1. chlorine-passivated silicon (110) surface, reaction H(g) + Cl* → HCl(g) (abstraction by a radical) at a surface Si atom, A = 1.25 nm² per surface cell: rev-vdW-DF2//r2SCAN+rVV10 (remark: r2SCAN+rVV10 missed its lab check on barriers; includes the strain of a crowded layer) activation barrier (from the adsorbed state) 0.07 eV, transition-state energy (relative to the separated reactants) -0.01 eV, reverse barrier (from the adsorbed products) 1.29 eV, overall barrier (largest rise from any state to a later one, desorption included) 0.22 eV
2. hydroxylated α-cristobalite SiO2(101) with 4.9 single silanols per nm², reaction O-H* + HfCp(NMe2)3 → O-Hf(NMe2)3* + CpH (first ligand exchange), A = 1.63 nm² per surface cell: HSE06-D3(BJ)//r2SCAN+rVV10 (remark: r2SCAN+rVV10 missed its lab check on barriers; a higher saddle may lie on the way) activation barrier (from the adsorbed state) 0.95 eV, transition-state energy (relative to the separated reactants) -0.18 eV